Calculations on ellisite (AsS3Tl3) with PBE yield a calculated smallest direct gap of 1.119 eV.
With PBEsol, we obtain for tetragonal InO4V (P-421m, no. 113) (constrained to the GaVO4 lattice) a mean distance to the nearest neighbour of 1.841 Å and a mean distance from the In site to its 4 nearest neighbours of 1.991 Å.